crystal, case, theory, remark, result
SiCH3 adsorbed on Si-terminated TiSi(210) (axes b < c < a), -, RPBE//rev-vdW-DF2, the same calculation in rev-vdW-DF2 missed its lab check, "formation energy (against CH4(g), SiH4(g) and H2(g)) 0.84 eV"
clean GaN(10-10), "reaction NH2N(CH3)2(g) → NH2* + N(CH3)2* (dissociative adsorption; NH2 goes to the N atom and N(CH3)2 to the Ga atom) at two top atoms that surface each other across a trough (bare Ga and bare N), 1.32 nm² cell", HSE06-D3(BJ)//r²SCAN+rVV10, r2SCAN+rVV10 missed its lab check on barriers, activation barrier (from the adsorbed state) 2.88 eV; transition-state energy (relative to the separated reactants) 0.59 eV; reverse barrier 2.21 eV
β-silicon carbide, "point defect Bi_C, charge state +1, free-carrier scattering neglected, defect concentration 1 × 10²⁰ cm⁻³, T = 300 K, RTA", PBEsol (partly with r²SCAN force constants) + T-matrix and Boltzmann transport, the same calculation in r2SCAN missed its lab check on dopants that give free carriers; the defect's scattering is probably a little low, phonon frequency (below which 50% of the heat is carried) 5.9 THz; phonon mean free path (below which 50% of the heat is carried) 100 nm
wurtzite AlN with Sc on 8.33% of the cation sites, "(0001) film at 0% biaxial strain, one quasi-random Al44Sc4N48 cell, uniform polarization reversal through the layered hexagonal structure", r²SCAN+rVV10, -, volume per cation site (at the transition state) 18.87 Å³; c/a ratio (at the transition state) 1.405; calculated band gap (at the transition state) 3.0 eV